First-principles data

Pb6SSe5 in C2/m, No. 12 by DFT-LDA => bulk modulus K 60 GPa